Computed values

compound & symmetry & system & theory & remark & result \\
\hline
tin zinc antimonide SnZn2Sb2 & I4cm, #108 & (100)-oriented surface, 4.2-Å-thick slab & HSE06 & doubtful: it includes the strain energy of another functional's geometry & surface energy 0.4 J/m2 \\
BaAu2Ga2 & P4/nmm & neutral Ga vacancy (5-fold site), 40-atom cell & HSE06 & - & density of states within about 0.4 eV of the Fermi level 0.435 states/eV per atom \\
intermetallic Nb2MoCo & Fm-3m, #225 & (110)-oriented surface, 6.6-Å-thick slab & HSE06 & - & computed band gap 0.0 eV \\
intermetallic Hf2V3Rh & R-3m, #166 & Y_{Hf} center, substitution level 1/8 & r²SCAN+SOC & doubtful: the average over energy may be far from the value at the Fermi level itself, and can even change the other way & density of states within about 0.4 eV of the Fermi level 0.909 states/eV per atom \\